{"compound": "HCOOH adsorbed on the Ir(111) surface precovered with 3.9 × 10^14 CO/cm²", "system": "cell cross-section 1.03 nm^2", "method": "optB88-vdW//rev-vdW-DF2", "remark": "the same calculation in rev-vdW-DF2 missed its lab check on clean surfaces", "binding energy to the surface (negative if bound) [eV]": -0.70, "shift in adsorption energy vs. the clean surface (positive if weaker) [eV]": 0.05}
{"compound": "CH3CH(CH3)OH adsorbed on Ru(0001) precovered with 2.0 CH2CHCHCH2 per nm²", "system": "1.02 nm² cell", "method": "rev-vdW-DF2", "remark": "this method missed its lab check on clean surfaces", "binding energy to the surface (negative if bound) [eV]": -0.72, "shift in adsorption energy vs. the clean surface (positive if weaker) [eV]": 0.20}
{"compound": "atomic Cl adsorbed on hydroxylated wurtzite ZnO(0001), with 5.6 bridging OH per nm²", "system": "0.92 adsorbates per nm²", "method": "rev-vdW-DF2//r2SCAN+rVV10", "remark": "not checked against measurements; a self-trapped state could be lower; the gap nearly closes, so it's sensitive to the cell and method; the slab has an unscreened polarization field; a bond of the surface opens", "ΔE_ads (negative means binding) [eV]": -2.31, "Ead referenced to 0.5 Cl2 [eV]": -0.89}
{"compound": "(CH3)2NNH2 on Rh(111) in the presence of preadsorbed Cp (1.9 × 10¹⁴ cm⁻²)", "system": "cell cross-section 1.57 nm^2", "method": "optB88-vdW//rev-vdW-DF2", "remark": "the same calculation in rev-vdW-DF2 missed its lab check on clean surfaces", "binding energy to the surface (negative if bound) [eV]": -1.35}
{"compound": "WCl5/Ge(100)-(2×1)-H (one H bonded to each dimer atom)", "system": "molecular adsorbate, areal density 0.78 nm⁻²", "method": "rev-vdW-DF2//r2SCAN+rVV10", "remark": "not checked against measurements", "ΔE_ads (negative means binding) [eV]": -0.83}
{"compound": "NO on acac-precovered Mo(110) (2.3 acac/nm²)", "system": "1.75 nm² cell, acac: acetylacetonate", "method": "rev-vdW-DF2", "remark": "this method missed its lab check on clean surfaces; the layer has a lower arrangement that the search missed", "binding energy to the surface (negative if bound) [eV]": -3.63}
{"compound": "SiMe3(NMe2) adsorbed on bare β-Si3N4(10-10)", "system": "molecular adsorbate, areal density 0.76 nm⁻²", "method": "ωB97M-V//r2SCAN+rVV10", "remark": "not checked against measurements; a bond of the surface opens", "ΔE_ads (negative means binding) [eV]": -3.25}
{"compound": "OH adsorption on fluorinated bixbyite In2O3(111), F coverage 10.1 nm⁻²", "system": "molecular adsorbate, areal density 0.56 nm⁻²", "method": "r2SCAN+rVV10", "remark": "not checked against measurements; one of several forms of this termination; a bond of the surface opens", "ΔE_ads (negative means binding) [eV]": -1.22}
{"compound": "tetrakis(dimethylamino)hafnium on a pristine NiO(100) surface", "system": "molecular adsorbate, areal density 0.73 nm⁻²", "method": "RPBE-D3//r2SCAN+rVV10", "remark": "not checked against measurements; no Hubbard U", "ΔE_ads (negative means binding) [eV]": -3.11}
{"compound": "SiMe3Cl adsorbed on GaAs(100)-(2×2), ending in As dimers with one H each", "system": "molecular adsorbate, areal density 0.78 nm⁻²", "method": "ωB97M-V//r2SCAN+rVV10", "remark": "not checked against measurements", "ΔE_ads (negative means binding) [eV]": -0.56}
{"compound": "SiH4 adsorbed on Si-terminated C54-TiSi2(111) precovered with 15.4 F per nm²", "system": "1.36 nm² cell", "method": "r2SCAN+rVV10//rev-vdW-DF2", "remark": "the same calculation in rev-vdW-DF2 missed its lab check on clean surfaces; the surface itself rearranges; the layer rearranges into a lower form than its reference; the layer has a lower arrangement that the search missed; may include a further rebuilding of the surface", "binding energy to the surface (negative if bound) [eV]": -0.26}
{"compound": "CH3* on Al-terminated NiAl(100)", "method": "RPBE//rev-vdW-DF2", "remark": "the same calculation in rev-vdW-DF2 missed its lab check", "binding energy to the surface (negative if bound) [eV]": -2.31, "formation energy referenced to gas-phase CH4 and H2 [eV]": 0.06}